Calculated properties

RPBE + dilute-defect thermodynamics predicts that rhodium silicide (P213, No. 198) (0.2 at.% Si-rich) (remark: the same calculation in r2SCAN missed its lab check on diffusion in compounds) has an effective activation energy at 300 °C of diffusion by the Rh vacancy, formation plus migration of 2.55 eV, an effective activation energy at 300 °C of diffusion by the Si vacancy, formation plus migration of 2.71 eV, an effective activation energy at 300 °C of diffusion by the Rh antisite-vacancy pair, formation plus migration of 6.67 eV, an effective activation energy at 300 °C of diffusion by the Rh interstitial, formation plus migration of 5.83 eV and an effective activation energy at 300 °C of diffusion by the Si interstitial, formation plus migration of 4.10 eV.